Crystal; Symmetry; System; Method; Calculated direct gap E_g,dir [eV]; measured
Zr2HfO6; Immm, orthorhombic; at 8 GPa; PBE; 3.858; -
ZrTi3O8; C222; +0.8% biaxial strain in the (010) plane; HSE03; 3.413; -
MoHfO5; I4mm, tetragonal; on the lattice of WMoO5; PBE; 1.173; -
γ-P3N5; Imm2; at 6 GPa; rev-vdW-DF2; 2.980; -
BaCaMg4As4; P2/m; -2.4% biaxial strain in the (001) plane; PBEsol; 1.132; -
ordered Hf2ZrSi0.5Ge0.5O8; P-4m2, tetragonal; -; HSE06@PBE; 5.693; -
ordered AlP0.25Sb0.5As0.25; Pmm2, orthorhombic; -; B3LYP; 1.932; -
wurtzite MgO; -; -0.8% uniaxial strain along [1-100]; PBEsol; 3.407; unstrained MgO (Fm-3m): band gap 7.6 eV
α-AlNaO2; -; +2.4% biaxial strain in the (0001) plane; HSE06@PBE; 6.150; -
ZrNF; F-43m, cubic; -; r2SCAN; 4.253; -
ordered AlAs0.75Sb0.25; Amm2, orthorhombic; -; PBE; 0.747; -
Sn3TiS4Se4; Cm, monoclinic; -1.5% uniaxial strain along [100]; HSE06; 0.785; -
Ta2ZrMgO8; Cm, monoclinic; -; PBE; 3.401; -
Ge2Bi2Se5; P-3m1, trigonal; -; HSE06@PBE; 0.773; -
AlLuO3; P3m1; -; LDA; 2.647; -
YSb5O12; R-3m, rhombohedral; -; HSE06@PBE; 4.680; -